| compound | symmetry | functional | real part ε_1 of the complex permittivity for 633 nm light | dielectric loss factor ε″ at 633 nm wavelength |
|---|---|---|---|---|
| Zr2Ni | Pnma, orthorhombic | DFT-r2SCAN | 2.7 | 21 |
| Sr9Sb3N2 | P-3m1, trigonal | r²SCAN+rVV10 | 5.0 | 1.5 |
| Sc2VInC | P4/mmm, tetragonal | DFT-r2SCAN | 9.2 | 18 |
| InHf2Te4 | P2/m, monoclinic | r²SCAN+rVV10 | 4.5 | 10 |
| ScZnSi | P6_3/mmc, hexagonal | DFT-r2SCAN | 5.1 | 19 |
| Sr3Nb4O12 | Im-3, cubic | DFT-r2SCAN | 0.66 | 0.21 |
| Sc3Ru3Ge2Si | P-62m, hexagonal | DFT-r2SCAN | 7.2 | 24 |
| LaHfIr2Zn | I-4m2, tetragonal | DFT-r2SCAN | 7.6 | 22 |
| Cu5AgAl2 | Pbam | DFT-r2SCAN | -7.8 | 2.9 |
| BaPtSb | P-6m2, hexagonal | r²SCAN+rVV10 | -3.4 | 8.0 |
| ZrWMo14 | Cmmm | DFT-r2SCAN | -0.74 | 30 |
| Fe5Ni2Pt | I4/mmm, tetragonal | DFT-r2SCAN | -6.1 | 25 |
| ordered Hf0.5Zr1.5CSb | P3m1, trigonal | DFT-r2SCAN | -5.3 | 18 |
| CaNi2Sb2 | P4/nmm, tetragonal | DFT-r2SCAN | -1.7 | 8.5 |
| Au5In | R32 | DFT-r2SCAN | -18 | 7.3 |
| FeCu4ZnAl2 | P4/mmm, tetragonal | DFT-r2SCAN | -2.5 | 13 |